Simulation summary

We ran r2SCAN+rVV10 on the band of the bend of OH bonded to two Hf (mixed with the antisymmetric Hf-O stretch of OH bonded to two Hf; the 3rd highest in wavenumber of 4 such; one mode per cell) at the reacting site after the step O-H* + HfCl4 → O-HfCl3* + HCl on amorphous HfO₂ surface model (OH coverage = 6.7 nm⁻²) (1.2 nm² surface cell) (remark: such values missed their lab check in r2SCAN+rVV10; one small patch, and a learned potential made the glass; the product may have lower forms) and found that its wave number (harmonic) is 606 cm^-1.